Computed values

formula; symmetry; case; functional; theoretical band gap E_g [eV]
Mo8Cr; I4/mmm; +1% biaxial strain in the (001) plane; HSE06; 0.00